Computed values

At the GGA-PBE level, titanium orthosilicate (No. 51) (+1.5% biaxial strain in the (001) plane) shows an a of 5.565 Å, a length of lattice vector b of 5.760 Å, a c-axis length of 7.841 Å, a crystal density of 1.849 g/cc, an avg. NN distance r<sub>NN</sub> of 1.691 Å and a shortest Si–neighbor distance in the first coordination shell of 1.635 Å. According to SevenNet-l3i5 (machine-learned potential), pyrochlore Y<sub>2</sub>Mn<sub>2</sub>O<sub>7</sub> has a Voigt–Reuss–Hill shear modulus of 90.67 GPa, a Hill-averaged Young's modulus of 233.3 GPa, a C<sub>11</sub> of 302.2 GPa, a C<sub>12</sub> of 122.4 GPa, a C<sub>44</sub> of 91.20 GPa and a Poisson's ratio from the Hill-averaged bulk and shear moduli of 0.287. According to rev-vdW-DF2, Ge<sub>2</sub>InSbTe<sub>5</sub> (No. 156) (+3% uniaxial strain along [1-100], other dimensions held) (remark: doubtful) has an electronic DOS in a window of about ±0.2 eV centered on the Fermi energy of 0.240 states/eV per atom. At the r²SCAN level, Al<sub>2</sub>B<sub>3</sub>P<sub>5</sub> (No. 160) shows a mean atomic volume of 15.0 Å^3/atom.